DFT results

HSE06 run on Rb2YNpTe4 [No. 10] finished: calculated band gap E_g = 1.8 eV
HSE06 run on PbMn2I6 [C2/m] finished: calculated band gap E_g = 3.3 eV
r2SCAN+rVV10 run on Cs2TlPCl6 [No. 225] finished: calculated band gap E_g = 1.1 eV
HSE06 run on LaAcAg2Ge2 [No. 164] finished: calculated band gap E_g = 0.0 eV
r²SCAN run on ordered W0.2Mo0.8Rh [No. 123] finished: calculated band gap E_g = 0.0 eV
HSE06 run on NiIrVS4 [Imma] finished: calculated band gap E_g = 0.4 eV
HSE06 run on CmV(PO4)2 [No. 5] finished: calculated band gap E_g = 3.5 eV
r2SCAN+rVV10 run on Rb3K2TlCl6 [No. 12] finished: calculated band gap E_g = 4.5 eV
r²SCAN run on Cs4V2O7 [No. 12] finished: calculated band gap E_g = 4.0 eV
HSE06 run on Rb3AgPb2F9 [P-3m1] finished: calculated band gap E_g = 0.0 eV
r²SCAN run on ScFeB4 [No. 55] finished: calculated band gap E_g = 0.0 eV
r2SCAN+rVV10 run on FrSnSb [No. 186] finished: calculated band gap E_g = 0.3 eV
r²SCAN run on BaCuCrSe3 [Cmcm] finished: calculated band gap E_g = 0.0 eV
HSE06 run on SmPdP [P63/mmc] (remark: 4f levels left out) finished: calculated band gap E_g = 0.0 eV
HSE06 run on Mn6O5F7 [P1] finished: calculated band gap E_g = 1.8 eV
HSE06 run on C3H7ClN6 [C2/m] finished: calculated band gap E_g = 5.3 eV
HSE06 run on C10H18N4O2 [No. 18] finished: calculated band gap E_g = 5.8 eV
r2SCAN+U run on Fe4O3F5 [No. 63] finished: calculated band gap E_g = 1.1 eV
r2SCAN+U run on Cu2PdF8 [P21/c] finished: calculated band gap E_g = 1.8 eV
HSE06 run on KNpS3 [No. 221] finished: calculated band gap E_g = 0.0 eV
HSE06 run on KMn(CO3)F [No. 188] finished: calculated band gap E_g = 5.3 eV
HSE06 run on RhTeAt [No. 12] finished: calculated band gap E_g = 0.5 eV
HSE06 run on Sc2(HPO3)3 [No. 176] finished: calculated band gap E_g = 6.8 eV
HSE06 run on Pb2P2Se6 [No. 14] finished: calculated band gap E_g = 2.3 eV; vs observed: band gap = 1.88 eV
r²SCAN run on V7Al [R-3m] finished: calculated band gap E_g = 0.0 eV
HSE06 run on NaGaBr2 [No. 123] finished: calculated band gap E_g = 1.8 eV
HSE06 run on K2MgSi3O8 [No. 1] finished: calculated band gap E_g = 6.2 eV
r²SCAN run on Li4YOsO6 [No. 5] finished: calculated band gap E_g = 1.6 eV
HSE06 run on KAg2Hg2F7 [No. 44] finished: calculated band gap E_g = 2.1 eV
r2SCAN+U+rVV10 run on MnAu2I4 [No. 121] finished: calculated band gap E_g = 1.5 eV
r²SCAN run on Ta5VPt2 [No. 115] finished: calculated band gap E_g = 0.0 eV
r²SCAN run on RhPd4Au [No. 12] finished: calculated band gap E_g = 0.0 eV